1. β-Ga$_2$O$_3$, Ir$_{\mathrm{Ga}}$, Ga site surrounded by 6 O atoms averaging 2.00 Å away, m$_{tot}$(q = +1) = 1 μB, m$_{tot}$(q = 0) = 0 μB: HISS (remark: this method missed its lab check) (0/1+) donor level above the valence band 2.82 eV, (0/1+) donor level below the conduction band 2.58 eV; vs experiment: Ga2O3 (C2/m): defect level below the conduction band 2.25 eV (single crystal, for Ir, deep donor, Ir3+/Ir4+, Ga(II) site, optical threshold, photoinduced IR absorption)
2. GaP, Zr$_{\mathrm{Ga}}$, ground-state configuration in each charge state: r2SCAN (remark: not checked against measurements) (0/1+) donor level above the valence band 1.07 eV, shift per unit pressure of the (+1/0) defect level measured from the valence band edge, E$_T$ − E$_V$ -7 meV/GPa, pressure coefficient of E$_C$ − ε(+1/0) -12 meV/GPa